First-principles data

clean Ru(0001), reaction RuCp2 → C10H9Ru* + H* (by C-H scission; RuCp2 = bis(cyclopentadienyl)ruthenium) at a full inhibitor layer of butanethiol (bound by BuSH → C4H9S* + ½ H2; 5.7 per nm²), less one molecule per cell,, 1.57 nm² surface unit cell; optB88-vdW//r²SCAN+rVV10 (remark: not checked against measurements); reaction energy before product desorption, relative to the separated reactants: 0.37 eV